First-principles data

Co(iPr-dad)2 adsorbed on Si-terminated CoSi2(111) precovered with 5.4 Cl per nm² (1.49 nm² cell, iPr-dad: 1,4-diisopropyl-1,4-diazabutadiene) was studied in optB88-vdW//rev-vdW-DF2 (remark: the same calculation in rev-vdW-DF2 missed its lab check on clean surfaces), where its energy of adsorption (negative = exothermic) equals -2.67 eV and its adsorption energy penalty vs. the clean surface (positive = weaker binding) equals -0.97 eV.
the reaction 3 Al(CH3CH(CH2)CH3)3(g) + Ni(CH2CHCH2)Cp(g) → NiAl(s) + Al(CH3CH(CH2)CH3)2Cp(g) + Al(CH3CH(CH2)CH3)2(CH2CHCH2)(g) + 5 CH3C(CH2)CH3(g) + 5/2 H2(g) was studied in RPBE//rev-vdW-DF2 (remark: this method missed its lab check, putting depositions too far uphill), where its ΔE_el for the reaction equals 0.51 eV, its free energy change of the reaction at 200 °C, 1 bar of each gas equals -4.07 eV, its free energy change of the reaction at 300 °C, 1 bar of each gas equals -4.88 eV and its free energy change of the reaction at 400 °C, 1 bar of each gas equals -5.70 eV.
Within HISS + one-dimensional multiphonon theory with HSE06 coupling, the Be–vacancy complex (BeGa–VAs) in zinc-blende GaAs (spin magnetic moments of 1 and 0 μB in charge states -1 and -2, respectively) (remark: one charge is never the lowest (negative U); the pair isn't bound at some charges; one vibration describes it poorly; such values missed their lab check badly, and real capture can be far faster) is found to have an electron-capture cross section of the -1 charge state at 300 K, direct multiphonon process of 2.3e-16 cm².
An O atom (bonded to 3 In and 1 Zn; 3.70 Å from the defect) at interstitial H (charge +1; as a hydroxyl; nearest metals Zn at 2.5 Å, In at 2.6 Å, In at 2.6 Å, Zn at 2.7 Å and In at 2.8 Å) in amorphous indium zinc oxide with an atomic In:Zn ratio of 2:1 was studied in LAK on r2SCAN geometries (remark: such values missed their lab check; a learned potential made the glass; the sign means little, as η is near 1), where its NQCC C_Q for ¹⁷O equals -1.54 MHz.
Within r2SCAN+rVV10, an orthorhombic (Pca2_1) Hf0.5Zr0.5O2(001) ferroelectric capacitor with W(110) electrodes at zero bias (8 cation planes thick, ordered alloy, bcc W strained to fit the film, abrupt single-domain model, polarization counted from cubic fluorite, with Ta in place of the metal of the electrode's first plane at its top interface, at the top electrode) (remark: this method missed its lab check; includes any change in the interface's bonding) is found to have a switching-induced shift of the electron injection barrier (P away from minus toward the electrode) of -0.04 eV and an effective screening length of -0.003 angstrom.
The In–Zr complex (InHf–ZrHf) in monoclinic HfO2 (charge -1, atom: Zr with 7 O at 2.01 to 2.28 Å, part of the defect) was studied in DFT (r2SCAN), where its Zr Bader charge q (ground state) equals 2.65 e.
The Ca–Fe complex (CaGa–FeGa) in monoclinic Ga2O3 (charge +1, spin 3/2, on the Ga site with 6 O at a mean 2.00 Å and the Ga site with 6 O at a mean 2.00 Å, about C1 symmetry, nucleus: Ga with 6 O at 1.91 to 2.11 Å, 3.06 Å from the atom with the most spin) was studied in hybrid DFT (HSE06) (remark: the ground state is unsure; the isotropic part lacks core polarization), where its smallest-magnitude principal value of the ⁶⁹Ga hyperfine tensor equals 5.37 MHz, its ⁶⁹Ga A-tensor eigenvalue of intermediate magnitude equals 5.82 MHz and its largest-magnitude principal value of the ⁶⁹Ga hyperfine tensor equals 8.34 MHz.
the surface reaction CH3NC(CH3)NC* + O* ⟶ CH2NC(CH3)NC* + OH* on the Co(0001) slab was studied in optB88-vdW//rev-vdW-DF2 (remark: not checked against measurements), where its reaction energy at infinite separation of the adsorbed species equals 0.46 eV.
Within hybrid DFT (HSE06), the Zn–vacancy complex (ZnGa–VN) in wurtzite GaN (P63mc) (charge +1, spin 1/2, about Cs symmetry, nucleus: Ga with 4 N at 1.93 to 1.98 Å, 3.07 Å from the atom with the most spin, mean of 2 alike) (remark: this charge is never the stable one) is found to have an e²qQ/h for ⁶⁹Ga of 10.0 MHz, a quadrupole asymmetry parameter of 0.50, a net spin within the atom's Voronoi cell of 0.004 electrons, an integrated s spin density inside the atomic PAW sphere of 0.001 electrons, a l = 1 component of the spin population in the atom's PAW sphere of 0.002 electrons and an integrated d spin density inside the atomic PAW sphere of 0.001 electrons.
Within ωB97X-D3(BJ), gaseous PdH(hfac)⁺ (doublet, rearranged, cation of: (hexafluoroacetylacetonato)hydridopalladium) is found to have a net atomic charge of palladium in the Hirshfeld scheme of 0.68 e and a Pd Hirshfeld spin population of 0.90.
Os at an interstitial site (Os_i) in TiSi2 (Cmcm) was studied in DFT (r2SCAN) (remark: not checked against measurements), where its heat of solution of Os from bulk osmium equals 1.48 eV.
An O atom (bonded to 2 In and 1 Ga; 3.84 Å from the defect) at an O vacancy (charge +2; the missing O was bonded to 2 In and 1 Ga; nearest metals Ga at 2.3 Å, In at 2.5 Å, In at 2.6 Å, Zn at 2.9 Å and In at 3.1 Å) in amorphous indium gallium zinc oxide with an atomic ratio of In:Ga:Zn = 3:2:1 was studied in DFT (r2SCAN) (remark: such values missed their lab check; a learned potential made the glass), where its NQCC C_Q for ¹⁷O equals 4.81 MHz and its η (EFG) equals 0.14.